Calculated properties

Task: estimate the revPBE result for PbSiGe2 (#115).
Answer: mean density of states in a window of roughly ±0.2 eV centred on EF 0.083 states/eV per atom

Task: estimate the PW91 result for TaWN (#156) (keeping the TaWC lattice).
Answer: mean density of states in a window of roughly ±0.2 eV centred on EF 0.625 states/eV per atom and Fermi-surface average of vF 5.827 10⁵ m/s

Task: estimate the DFT (LDA) result for SnPb3CGe3 (Cm) (remark: doubtful).
Answer: mean density of states in a window of roughly ±0.2 eV centred on EF 0.152 states/eV per atom

Q: What does DFT (r2SCAN) give for Cu3SbSe4 (#160) (under 1.5 GPa)?
A: The mean density of states in a window of roughly ±0.2 eV centred on EF is 0.527 states/eV per atom.

Q: What does DFT-PBE give for Ca2RuSnO6 (#87) (keeping the Sr2RuSnO6 lattice)?
A: The mean density of states in a window of roughly ±0.2 eV centred on EF is 0.422 states/eV per atom, the spin polarization near the Fermi level is -99.81 % and the largest atomic spin magnetic moment is 1.503 Bohr magnetons.

Q: What does DFT-PBEsol give for RuTiAl2 (#225)?
A: The mean density of states in a window of roughly ±0.2 eV centred on EF is 0.981 states/eV per atom, the Fermi-surface average of vF is 2.544 10⁵ m/s, the spin polarization near the Fermi level is 55.35 %, the largest atomic spin magnetic moment is 0.350 Bohr magnetons, the ħω_p (directional average) is 4.267 eV and the ρ0λ averaged over transport directions is 9.766 10⁻¹⁶ Ω m².

Q: What does PW91 give for Hf2ZrTiN4 (P2/m)?
A: The mean density of states in a window of roughly ±0.2 eV centred on EF is 0.369 states/eV per atom.

Task: estimate the DFT (r2SCAN) result for LaBiFe2O6 (#155) (under biaxial strain of -2.4% in the (0001) plane).
Answer: mean density of states in a window of roughly ±0.2 eV centred on EF 0.341 states/eV per atom, spin polarization near the Fermi level -51.29 % and largest atomic spin magnetic moment 3.496 Bohr magnetons